MACE-MPA-0 (machine-learned potential) run on HgRhNiIn [F-43m] finished: cell volume per atom = 16.5 Å³ per atom